r2SCAN+rVV10 gives Zr2O(PO4)2 (zirconium oxide phosphate) in Cmce, no. 64 a ρ_calc of 3.75 g/cm³, a formation energy ΔEcp relative to the most competing phases of -29 meV per atom and an E_coh of 6.56 eV/atom. r2SCAN+U gives LuCuO3 in Pnma a ρ_calc of 8.76 g/cm³ and a formation energy ΔEcp relative to the most competing phases of 72 meV per atom. r2SCAN+rVV10 gives KCsS in P4/nmm, no. 129 a V/N of 35.0 Å³ per atom. r2SCAN+rVV10 predicts that alpha-MgLiP has a ρ_calc of 1.94 g/cm³, a formation energy ΔEcp relative to the most competing phases of -91 meV per atom and an E_coh of 3.22 eV/atom. HSE predicts that Gd4C2Cl5 in Immm has a computed electronic band gap of 0.00 eV. r²SCAN gives Nb30Hf6C36F in P-4m2, no. 115 (no spin) a ρ_calc of 8.56 g/cm³, an E_coh of 7.61 eV/atom and a density of states at the Fermi level of 0.30 per eV per atom. r²SCAN predicts that CuAl5Se8 in F-43m has a ρ_calc of 4.70 g/cm³, a formation energy ΔEcp relative to the most competing phases of 30 meV per atom and an E_coh of 3.91 eV/atom. HSE gives kyawthuite (bismuth antimonate) in C2/c, no. 15 a computed minimum direct band gap of 4.41 eV and a bandgap calculated with spin–orbit coupling (SOC) of 4.10 eV. r²SCAN gives Ga3Co4Zr in P4/mmm, no. 123 a weighted surface energy γ̄ (Wulff shape) of 1.768 J m⁻², an equilibrium crystal shape (ECS) flatness of 1, an elongation of the equilibrium crystal shape of 1.09, a sphericity of the equilibrium crystal shape of 0.93 and an energy of formation for a particle 5 nanometres in size of -0.103 eV/atom. r²SCAN predicts that TiNb3 in P4/mmm has a maximum local magnetic moment of 0.55 μ_B, a spontaneous magnetization of 0.00 T, a Fermi-level spin polarization magnitude of 0.00 % and an energy of the lowest non-ferromagnetic order relative to the ferromagnetic state of -10 meV per magnetic atom. HSEsol gives Be16TiSi15As32 in I-4, no. 82 a V/N of 18.6 Å³ per atom. r2SCANh gives CrO2 (chromium dioxide) in Pnma, no. 62 a computed electronic band gap of 0.59 eV.